Calculated properties

According to transition-state theory on HSE06-D3(BJ)//r2SCAN+rVV10, the reaction O-H* + Mo(PhEt)2 → O-Mo(PhEt)(PhEt·H)* (Mo(PhEt)2 = bis(ethylbenzene)molybdenum) at a full inhibitor layer of ethanol (bound by EtOH + OH* → C2H5O* + H2O; 5.4 per nm²), less one molecule per cell, on amorphous Al2O3 surface with an OH density of 7.2 nm⁻² (1.11 nm² cell, gas at 10 Pa) (remark: not checked against measurements; a spectator ligand has slipped on or left its metal; an unconfirmed saddle; crowded by its periodic images; one patch of a glass that a learned potential made; the slab has a lower form; with estimated vibrations) has a log10 of the rate constant of the reaction from the adsorbed state in s⁻¹ (250 °C) of -14.2.
At the transition-state theory on rev-vdW-DF2//r2SCAN+rVV10 level, the reaction Hf(NEtMe)4 → Hf(NEtMe)3* + NEtMe* (Hf(NEtMe)4 = tetrakis(ethylmethylamido)hafnium) at a full inhibitor layer of butylphosphonic acid (bound by BuPO3H2 → PC4H10O3* + ½ H2; 5.4 per nm²), less one molecule per cell, on bare W(110) (1.48 nm² cell, gas at 10 Pa) (remark: not checked against measurements; a surface atom is drawn up, over an unknown barrier; from a constrained structure, not a true saddle; its electronic state is in doubt; the inhibitors move aside, over an unknown barrier; the reference layer relaxed to a lower form; with estimated vibrations) shows a log10 of the rate constant of the reaction from the adsorbed state in s⁻¹ (250 °C) of -105.4.
At the transition-state theory on HSE06-D3(BJ)//r2SCAN+rVV10 level, the reaction MoO2Cl2 → MoO2Cl* + Cl* at a full inhibitor layer of butanethiol (bound by BuSH + OH* → C4H9S* + H2O; 3.3 per nm²), less one molecule per cell, on amorphous HfO2 surface with an OH density of 6.7 nm⁻² (1.19 nm² cell, gas at 10 Pa) (remark: not checked against measurements; from a constrained structure, not a true saddle; one patch of a glass that a learned potential made; with estimated vibrations) shows a log10 of the rate constant of the reaction from the adsorbed state in s⁻¹ (400 °C) of 11.8.
According to transition-state theory on ωB97M-V//r2SCAN+rVV10, the reaction O-[C3H9Si]* + Ru(EtCp)2 → O-Ru(EtCp)* + [C3H9Si]EtCp (Ru(EtCp)2 = bis(ethylcyclopentadienyl)ruthenium) at a full inhibitor layer of (dimethylamino)trimethylsilane (bound by SiMe3(NMe2) + H* → SiC3H9* + C2H7N; 0.7 per nm²) on methylated amorphous SiO2 (a model of SiOCH), with 2.8 Si-CH3 and 1.4 OH per nm² (1.45 nm² cell, gas at 10 Pa) (remark: not checked against measurements; a higher saddle may lie on the way; from a constrained structure, not a true saddle; one patch of a glass that a learned potential made; the slab may have a lower form; with estimated vibrations) has a log10 of the rate constant of the reaction from the adsorbed state in s⁻¹ (250 °C) of -24.1.